Calculated properties

Within r²SCAN, cobalt antimony sulfide (space group Pca2₁) is found to have an energy above hull (E_hull) of 29 meV/atom, a cohesive energy (E_coh) of 3.75 eV atom⁻¹, a density of 7.09 g/cm3 and a SOC-corrected formation energy of -0.339 eV atom⁻¹. When it is measured, the density is 7.02 g/cm³ (willyamite).
Within r²SCAN+rVV10, Fr₂CuInCl₆ (space group Fm3̄m) is found to have a volume of 26.6 Å^3/atom.
Within r²SCAN+rVV10, UBr2Cl (space group Cmcm) is found to have an electron effective mass of 0.63 m₀.
CaLa₂Pt₂ (space group P4/mbm) was studied in r²SCAN, where its absolute value of the nuclear quadrupole coupling constant of lanthanum equals 32.3 MHz and its highest zero-field quadrupole resonance frequency of the La nuclei equals 6.45 MHz.